Ce-substituted perovskite BaZrO₃ (1 Ce on Zr sites per 8 formula units), SG R-3, σij = 0, pseudocubic a ≤ b ≤ c by PBEsol on r2SCAN+rVV10 geometries (remark: not checked against measurements) => average a-axis dynamical effective charge of barium 2.73 e, average Z*bb(Ba) 2.73 e, ⟨Z*cc⟩ of Ba 2.73 e, average a-axis dynamical effective charge of zirconium 6.11 e, average Z*bb(Zr) 6.11 e, ⟨Z*cc⟩ of Zr 6.11 e